{"compound": "rhombohedral CdS", "space_group": "R3m", "system": "under uniaxial strain of +3% in the [1-100] direction, other dimensions fixed", "method": "DFT (LDA)", "average electron effective mass [m_e]": 0.12, "observed": "unstrained CdS (P63mc): electron mass 0.2 m_e (at Γ)"}
{"compound": "monoclinic C16H8Br2As2O2", "space_group": "P21/c", "method": "rVV10", "remark": "doubtful: the cells may differ in a second way, such as a distortion that only some of them made, so their differences needn't come from the stated change", "average electron effective mass [m_e]": 4.45}
{"compound": "GaBN2", "space_group": "P3m1", "system": "+2% biaxial strain in the (0001) plane, other dimensions held", "method": "DFT-PBEsol", "average electron effective mass [m_e]": 0.35}
{"compound": "monoclinic Sn4PbO9", "space_group": "C2", "method": "SG4", "average electron effective mass [m_e]": 1.56}
{"compound": "Ta2NbSbO10", "space_group": "Cm", "method": "SCAN", "remark": "doubtful", "average electron effective mass [m_e]": 0.73}
{"compound": "Mg3N2", "space_group": "P-3m1", "system": "+1.5% biaxial strain in the (11-20) plane", "method": "TM", "average electron effective mass [m_e]": 0.17}
{"compound": "Pb3ZrTi2O9", "space_group": "P4/mmm", "system": "at 6 GPa", "method": "DFT-PBEsol", "average electron effective mass [m_e]": 0.69}
{"compound": "trigonal Zn4Cd2SeTe5", "space_group": "P3m1", "method": "DFT (LDA)", "remark": "doubtful: the gap is so narrow that the bands may be inverted", "average electron effective mass [m_e]": 0.06}